Ir6CrW (space group No. 123) | MACE-MPA-0 (machine-learned potential) | bulk modulus B: 353 GPa
RuLa2LiO6 (space group No. 12) | r2SCAN (remark: doubtful) | effective mass of electrons: 1.22 m₀
TiIn2F6 (space group No. 12) | RS-DDH | computed Eg^dir: 2.820 eV | median optical transition energy E_med: 6.580 eV
PtCu6In (space group P-6m2) | TPSS | electronic DOS in a window of about ±0.2 eV centered on the Fermi energy: 0.341 states/eV per atom